When a calcium–copper defect pair (Ca(Hf)–Cu(i)) in monoclinic hafnium(IV) oxide [P2_1/c] (charge +2, spin 1/2, about C1 symmetry, nucleus: Hf with 7 O at 2.04 to 2.23 Å, 2.1 Å from the atom with the most spin) is calculated with hybrid DFT (HSE06) (remark: the isotropic part lacks core polarization), the principal component of A(¹⁷⁷Hf) with the smallest absolute value is -13.5 MHz, the ¹⁷⁷Hf principal hyperfine coupling constant (middle by magnitude) is -14.0 MHz and the ¹⁷⁷Hf A-tensor eigenvalue of largest magnitude is -15.6 MHz.